[HISS] ZrOsSn (space group P-62m): density of states within about 0.2 eV of the Fermi level = 0.249 states/eV per atom